Calculated properties

* amorphous SiO2 with 4.1 OH per nm², reaction O-H* + HfCl4 → O-HfCl3* + HCl at a full inhibitor layer of butyltrihydroxysilane (bound by Si(nBu)(OH)3 + H* → SiC4H11O2* + H2O; 2.8 per nm²), less one molecule per cell,, 1.45 nm² cell, gas at 10 Pa: transition-state theory on r2SCAN+rVV10 (remark: not checked against measurements; one patch of a glass that a learned potential made; the slab has a lower form; the top may be a constrained point on the way into the layer; with estimated vibrations) Arrhenius activation energy referenced to the adsorbed state at 250 °C 0.58 eV, lg(A/s⁻¹) for the forward reaction of the adsorbed reactant, T = 250 °C 13.1, log10 of the first-order rate constant for reaction of the adsorbed species, in s⁻¹, at 250 °C 7.6, log10(k_−1/s⁻¹) for the reverse step at 250 °C 9.2, log10 of the probability of reaction per gas-surface collision at 250 °C 0.0
* a-Si3N4 with 4.3 NH2/nm² and 4.3 NH/nm², reaction N-H* + Ru(EtCp)2 → N-Ru(EtCp)* + EtCpH (Ru(EtCp)2 = bis(ethylcyclopentadienyl)ruthenium) at a full inhibitor layer of trichloro(propyl)silane (bound by Si(nPr)Cl3 + H* → SiC3H7Cl2* + HCl; 2.6 per nm²), less one molecule per cell,, supercell area 1.16 nm², p_gas = 10 Pa: transition-state theory on HSE06-D3(BJ)//r2SCAN+rVV10 (remark: not checked against measurements; its edge-sharing tetrahedra may be unusually reactive; one patch of a glass that a learned potential made; the slab has a lower form; with estimated vibrations) Arrhenius activation energy referenced to the adsorbed state at 250 °C 3.73 eV, log10 of the first-order rate constant for reaction of the adsorbed species, in s⁻¹, at 250 °C -23.0, log10(k_−1/s⁻¹) for the reverse step at 250 °C 6.3, log10 of the probability of reaction per gas-surface collision at 250 °C -34.6